First-principles data

crystal; symmetry; system; functional; remark; result; observed
LuRuB4; Pbam; -; MACE-MPA-0 (machine-learned potential); -; atomic volume 9.9 A^3/atom; -
SrNi2Ge2; I4/mmm; (100) surface, 8.4 Å film; GGA-PBEsol; doubtful: it includes the strain energy of another functional's geometry; surface energy per unit area 1.16 J/m^2; -
hexagonal cadmium telluride; -; (10-10) surface plane, thickness t = 4.0 Å; DFT-LDA; -; electron affinity (EA) 4.05 eV; CdTe (F-43m): electron affinity = 4.28 eV (p-type)
HfTi2; C2/m; (010) surface, 9.2 Å film; PET-OMat-S (machine-learned potential); -; surface energy per unit area 1.75 J/m^2; -
NaMg4Sc; F-43m; neutral Sc antisite on the Na site, 24-atom supercell, elemental reference states; GGA-PBEsol; -; formation energy E_f -0.80 eV; -
Re4As6S3; R3m; Nb on the Re site (next to 3 As, 3 Re and 3 S), sublattice concentration 1/8; r²SCAN; doubtful: it includes the strain energy of another functional's geometry; substitutional energy -0.17 eV; -
zinc-blende CuCl; F-43m; (110) surface, 5.6 Å film; DFT-LDA; doubtful: it includes the strain energy of another functional's geometry; surface energy per unit area 0.13 J/m^2; -
indium nitride; F-43m; Ge on the In site, sublattice concentration 1/16; GGA-PBE; -; "cell length a 5.024 Å; average bond length at the dopant site (4 nearest neighbors) 1.934 Å; atomic volume change ΔΩ/Ω0 -1.653 %"; -